## BiTeF (R-3m)
PBEsol results
C13: 35.30 GPa
C33: 126.5 GPa
C44: 5.56 GPa
Poisson's ratio νH in the Hill approximation: 0.381

## trigonal SnTi3CGe3 (P3m1, No. 156)
SevenNet-0 (machine-learned potential) results
atomic volume: 18 Å3/atom

## orthorhombic Si3CSn2 (Imm2, No. 44), (100) plane strained biaxially by +1.5%, remaining dimensions unchanged
SCAN results
density of states within about 0.2 eV of the Fermi energy: 0.141 states/eV per atom

## LaScNi2 (Amm2)
r2SCAN results
E_f: -0.3 eV per atom

## monoclinic magnesium sesquicarbide (Mg2C3) (C2/m, No. 12), +3.6% uniaxial deformation along [001], cell otherwise fixed
PBEsol results
lowest zone-centre optic mode frequency (negative when imaginary): 228.3 cm⁻¹

## Ba2GaSn (Amm2)
r2SCAN+D3(BJ) results
remark: doubtful: it includes the strain energy of another functional's geometry
E_f: -0.7 eV per atom

## orthorhombic HfSn3Zr4C2 (Fmmm, No. 69)
r2SCAN results
density of states within about 0.2 eV of the Fermi energy: 0.718 states/eV per atom

## monoclinic ordered ZnGa0.5Al0.5 (C2/m, No. 12), P = 4 GPa
HISS results
density of states within about 0.2 eV of the Fermi energy: 0.252 states/eV per atom
⟨vF⟩: 15.73 10⁵ m/s

## orthorhombic Be2AsN3 (Cmc2_1, No. 36), P = 10 GPa
r2SCAN results
εs: 9

## hexagonal Ru4CuAl5 (P-6m2, No. 187)
r2SCAN results
bulk resistivity at room temperature: 10 μΩ-cm

## HfSc3Ta4Ga4 (I4mm), -4.5% uniaxial strain along [100], other dimensions held
PBEsol results
remark: without LO-TO splitting
top zone-centre optical mode: 285 cm⁻¹

## rhombohedral ordered AlAs0.5Sb0.5 (R3m, No. 160), uniaxial strain ε = +2% along [0001]
r2SCAN+D3(BJ) results
computed VBM–CBM gap: 0.9 eV

## AuIn2 (Fm-3m), +1% biaxial strain in the (110) plane, other dimensions held
HSE06 results
computed VBM–CBM gap: 0.0 eV
experiment: unstrained AuIn2 (Fm-3m): band gap = 0 eV (a metal, no gap)

## CsPdBr3 (C2/m)
SevenNet-0 (machine-learned potential) results
remark: doubtful: it relaxed to a cell whose proportions differ from the given one's by over 8%
E_f: -1.1 eV per atom

## orthorhombic ZrNb2WP4 (Pmm2, No. 25), lattice parameters set to TaNb2WP4 values
HSE06 results
density of states within about 0.2 eV of the Fermi energy: 0.222 states/eV per atom

## monoclinic Ba3Sr2CaSi2Cl4 (C2, No. 5)
r2SCAN results
remark: doubtful: the gap is so narrow that the bands may be inverted
directionally averaged hole effective mass (harmonic mean): 0.417 m0